DFT results

Q: What does HSE give for a F-for-O substitution (F_O) (3-fold site) in grattarolaite (Fe3PO7) (14.3% F substitution) (remark: not the ground state; doubtful)?
A: The calculated widest gap near the Fermi level is 1.422 eV and the calculated gap between filled and empty levels is 1.422 eV.

Task: estimate the AM05 result for the (11-20) surface of BaOsF6 in R-3 (11.2 Å film).
Answer: net magnetic moment 0.2 μB/atom

Task: estimate the r2SCAN+rVV10 result for SrReSi in P4/nmm.
Answer: density of states within about 0.4 eV of the Fermi level 0.745 states/eV per atom

Task: estimate the r²SCAN result for NiZr4S8 in C2/m.
Answer: bulk modulus 65 GPa

Task: estimate the vdW-DF-cx result for ZrMoZn4 in F-43m (remark: doubtful: the average over energy may be far from the value at the Fermi level itself, and can even change the other way).
Answer: density of states within about 0.4 eV of the Fermi level 0.655 states/eV per atom

Task: estimate the HSE12 result for the (100) surface of BaAgInP2 in C2/m (12.9 Å film).
Answer: calculated smallest direct gap 1.200 eV

Task: estimate the r2SCAN+rVV10 result for As substituting for Al in delafossite AgAlO2 in R-3m (1 in 16).
Answer: substitution energy 7.3 eV

Task: estimate the WC result for Sn substituting for Ga in a sheet of In3GaSe3S (1 in 4) (remark: doubtful).
Answer: work function 4.6 eV